| Compound | System | Functional | Remark | Defect-induced change in the 1s binding energy of one carbon atom 3.7 Å from the center of the defect (initial-state model, relative to the perfect crystal) [eV] | Initial-state C 1s ΔBE referenced to the defect-free host (1 atom, distance to defect center 3.8 Å, algebraic minimum over 2 nonequivalent sites at that distance) [eV] | Initial-state C 1s core-level binding energy shift relative to the pristine crystal for an atom 3.8 Å from the defect center (higher value of 2 inequivalent site types at that distance) [eV] |
|---|---|---|---|---|---|---|
| 4H-silicon carbide | F–Ti complex (F_C–Ti_Si), 4H phase, q = +3, C and Si lattice sites with 4 C–Si distances of 1.88–1.90 Å and 4 Si–C distances of 1.88–1.89 Å, respectively | DFT-r2SCAN | such values missed their lab check | 1.48 | 1.31 | 1.46 |